AuCu5 (space group P-62m), on the lattice of AuZn5 by r2SCAN (remark: without LO-TO splitting) -> highest phonon wavenumber at q = 0 (without LO–TO splitting) 156 1/cm
RbLaIn₂Cl₆ (space group R3, no. 146) by HSE06 (remark: without LO-TO splitting) -> highest phonon wavenumber at q = 0 (without LO–TO splitting) 240 1/cm